Calculated properties

At the PET-OMAD-S (machine-learned potential) level, Nb₂Ru in P3̄m1, trigonal (at 2 GPa) (remark: without LO-TO splitting) shows a maximum zone-center phonon frequency (no LO-TO splitting) of 238 cm⁻¹.

According to GGA-PBEsol, ZnTiF6 in Fm-3m (-1.5% biaxial strain in the (001) plane) (remark: without LO-TO splitting) has a maximum zone-center phonon frequency (no LO-TO splitting) of 693 cm⁻¹.